First-principles data

an isolated pair of neutral Li and Sr atoms, lowest electronic state found, relative to the separate atoms by scalar-relativistic PBE0 (remark: not checked against measurements) => interaction energy (0.8 Å apart) 75.68 eV, interaction energy (0.9 Å apart) 52.15 eV, interaction energy (1 Å apart) 36.30 eV, interaction energy (1.1 Å apart) 25.38 eV, interaction energy (1.2 Å apart) 17.88 eV, interaction energy (1.3 Å apart) 12.77 eV
an isolated pair of neutral Ca and Au atoms, lowest electronic state found, relative to the separate atoms by scalar-relativistic LDA (remark: not checked against measurements) => interaction energy (0.3 Å apart) 8985.3 eV, interaction energy (0.35 Å apart) 6031.8 eV, interaction energy (0.4 Å apart) 4155.9 eV, interaction energy (0.45 Å apart) 2932.9 eV, interaction energy (0.5 Å apart) 2125.1 eV, interaction energy (0.6 Å apart) 1190.8 eV
an isolated pair of neutral Cl and K atoms, lowest electronic state found, relative to the separate atoms by scalar-relativistic Hartree-Fock (remark: not checked against measurements) => interaction energy (0.15 Å apart) 11272.1 eV, interaction energy (0.2 Å apart) 6475.0 eV, interaction energy (0.25 Å apart) 4132.2 eV, interaction energy (0.3 Å apart) 2853.4 eV, interaction energy (0.35 Å apart) 1968.5 eV, interaction energy (0.4 Å apart) 1397.4 eV
Co–W pair (neutral atoms, isolated), lowest state found, referenced to the free atoms by scalar-relativistic MP2 (remark: not checked against measurements; lacks spin-orbit coupling, which matters here; far from CCSD(T), as second order isn't enough) => interaction energy (1.3 Å apart) 19.36 eV, interaction energy (1.4 Å apart) 8.141 eV, interaction energy (1.5 Å apart) 2.045 eV, interaction energy (1.6 Å apart) -1.679 eV, interaction energy (1.8 Å apart) -3.732 eV
I–W pair (neutral atoms, isolated), lowest state found, referenced to the free atoms by scalar-relativistic ωB97M-V (remark: not checked against measurements) => interaction energy (0.4 Å apart) 8447.2 eV, interaction energy (0.45 Å apart) 5843.5 eV, interaction energy (0.5 Å apart) 4178.6 eV, interaction energy (0.6 Å apart) 2295.2 eV, interaction energy (0.7 Å apart) 1316.9 eV, interaction energy (0.8 Å apart) 781.3 eV
Na–W pair (neutral atoms, isolated), lowest state found, referenced to the free atoms by scalar-relativistic PBE0 (remark: not checked against measurements; lacks spin-orbit coupling, which matters here) => interaction energy (2.6 Å apart) -0.727 eV
an isolated pair of neutral Zr and Nb atoms, lowest electronic state found, relative to the separate atoms by scalar-relativistic MP2 (remark: not checked against measurements; less sure, as one determinant describes the pair poorly; far from CCSD(T), as second order isn't enough) => interaction energy (2 Å apart) -4.875 eV
Ne–Kr pair (neutral atoms, isolated), lowest state found, referenced to the free atoms by scalar-relativistic ωB97M-V (remark: the same calculation in r2SCAN missed its lab check on noble gases' repulsion below 80 eV) => interaction energy (2.8 Å apart) 0.076 eV, interaction energy (3 Å apart) 0.025 eV
N–Pd pair (neutral atoms, isolated), lowest state found, referenced to the free atoms by scalar-relativistic CCSD(T) (remark: not checked against measurements) => interaction energy (1 Å apart) 36.24 eV, interaction energy (1.1 Å apart) 20.46 eV, interaction energy (1.2 Å apart) 10.97 eV, interaction energy (1.3 Å apart) 5.110 eV, interaction energy (1.4 Å apart) 1.634 eV, interaction energy (1.5 Å apart) -0.319 eV
H–Mg pair (neutral atoms, isolated), lowest state found, referenced to the free atoms by scalar-relativistic r2SCAN (remark: not checked against measurements) => interaction energy (0.6 Å apart) 28.98 eV, interaction energy (0.7 Å apart) 19.52 eV, interaction energy (0.8 Å apart) 12.86 eV, interaction energy (0.9 Å apart) 8.105 eV, interaction energy (1 Å apart) 4.744 eV, interaction energy (1.1 Å apart) 2.410 eV
He–Al pair (neutral atoms, isolated), lowest state found, referenced to the free atoms by scalar-relativistic ωB97M-V (remark: not checked against measurements) => interaction energy (0.6 Å apart) 66.37 eV, interaction energy (0.7 Å apart) 40.88 eV, interaction energy (0.8 Å apart) 25.38 eV, interaction energy (0.9 Å apart) 15.97 eV, interaction energy (1 Å apart) 10.25 eV, interaction energy (1.1 Å apart) 6.743 eV
an isolated pair of neutral Xe and La atoms, lowest electronic state found, relative to the separate atoms by scalar-relativistic Hartree-Fock (remark: not checked against measurements) => interaction energy (3.75 Å apart) 0.171 eV
He–Cs pair (neutral atoms, isolated), lowest state found, referenced to the free atoms by scalar-relativistic r2SCAN (remark: not checked against measurements) => interaction energy (0.8 Å apart) 70.92 eV, interaction energy (0.9 Å apart) 47.71 eV, interaction energy (1 Å apart) 33.27 eV, interaction energy (1.1 Å apart) 23.88 eV, interaction energy (1.2 Å apart) 17.47 eV, interaction energy (1.3 Å apart) 12.88 eV
Cd–Lu pair (neutral atoms, isolated), lowest state found, referenced to the free atoms by scalar-relativistic PBE0 (remark: not checked against measurements) => interaction energy (0.9 Å apart) 397.1 eV, interaction energy (1 Å apart) 246.1 eV, interaction energy (1.1 Å apart) 157.4 eV, interaction energy (1.2 Å apart) 103.1 eV, interaction energy (1.3 Å apart) 68.46 eV, interaction energy (1.4 Å apart) 45.98 eV
Xe–Pb pair (neutral atoms, isolated), lowest state found, referenced to the free atoms by scalar-relativistic PBE0 (remark: not checked against measurements; lacks spin-orbit coupling, which matters here) => interaction energy (3.25 Å apart) -0.074 eV
N–Cl pair (neutral atoms, isolated), lowest state found, referenced to the free atoms by scalar-relativistic CCSD(T) (remark: not checked against measurements) => interaction energy (0.35 Å apart) 821.2 eV, interaction energy (0.4 Å apart) 586.5 eV, interaction energy (0.45 Å apart) 433.8 eV, interaction energy (0.5 Å apart) 331.3 eV, interaction energy (0.6 Å apart) 206.0 eV, interaction energy (0.7 Å apart) 122.6 eV
He–Ne pair (neutral atoms, isolated), lowest state found, referenced to the free atoms by scalar-relativistic Hartree-Fock (remark: the same calculation in r2SCAN missed its lab check on noble gases' repulsion below 80 eV) => interaction energy (0.05 Å apart) 4238.1 eV, interaction energy (0.07 Å apart) 2733.2 eV, interaction energy (0.1 Å apart) 1661.7 eV, interaction energy (0.125 Å apart) 1185.8 eV, interaction energy (0.15 Å apart) 880.3 eV, interaction energy (0.2 Å apart) 521.0 eV
an isolated pair of neutral Ne and Cd atoms, lowest electronic state found, relative to the separate atoms by scalar-relativistic MP2 (remark: not checked against measurements) => interaction energy (0.5 Å apart) 956.3 eV, interaction energy (0.6 Å apart) 538.7 eV, interaction energy (0.7 Å apart) 321.8 eV, interaction energy (0.8 Å apart) 201.4 eV, interaction energy (0.9 Å apart) 130.7 eV, interaction energy (1 Å apart) 86.29 eV
Se–Xe pair (neutral atoms, isolated), lowest state found, referenced to the free atoms by scalar-relativistic r2SCAN (remark: not checked against measurements) => interaction energy (3.5 Å apart) -0.013 eV
Na–Ru pair (neutral atoms, isolated), lowest state found, referenced to the free atoms by scalar-relativistic PBE0 (remark: not checked against measurements) => interaction energy (1.8 Å apart) 2.681 eV, interaction energy (2 Å apart) 0.775 eV, interaction energy (2.2 Å apart) -0.225 eV, interaction energy (2.4 Å apart) -0.729 eV
Ti–Mn pair (neutral atoms, isolated), lowest state found, referenced to the free atoms by scalar-relativistic r2SCAN (remark: not checked against measurements) => interaction energy (0.2 Å apart) 10293.6 eV, interaction energy (0.25 Å apart) 6357.5 eV, interaction energy (0.3 Å apart) 4074.6 eV, interaction energy (0.35 Å apart) 2726.1 eV, interaction energy (0.4 Å apart) 1905.4 eV, interaction energy (0.45 Å apart) 1385.6 eV
K–Re pair (neutral atoms, isolated), lowest state found, referenced to the free atoms by scalar-relativistic ωB97M-V (remark: not checked against measurements; lacks spin-orbit coupling, which matters here) => interaction energy (1 Å apart) 144.0 eV, interaction energy (1.1 Å apart) 92.80 eV, interaction energy (1.2 Å apart) 61.22 eV, interaction energy (1.3 Å apart) 41.08 eV, interaction energy (1.4 Å apart) 27.59 eV, interaction energy (1.5 Å apart) 18.42 eV
Cr–In pair (neutral atoms, isolated), lowest state found, referenced to the free atoms by scalar-relativistic CCSD(T) (remark: not checked against measurements) => interaction energy (1.5 Å apart) 20.44 eV, interaction energy (1.6 Å apart) 13.69 eV, interaction energy (1.8 Å apart) 5.843 eV, interaction energy (2 Å apart) 2.203 eV, interaction energy (2.2 Å apart) 0.175 eV, interaction energy (2.4 Å apart) -0.689 eV
O–Ca pair (neutral atoms, isolated), lowest state found, referenced to the free atoms by scalar-relativistic CCSD(T) (remark: not checked against measurements) => interaction energy (0.9 Å apart) 41.75 eV, interaction energy (1 Å apart) 24.14 eV, interaction energy (1.1 Å apart) 13.91 eV, interaction energy (1.2 Å apart) 7.485 eV, interaction energy (1.3 Å apart) 3.138 eV, interaction energy (1.4 Å apart) 0.149 eV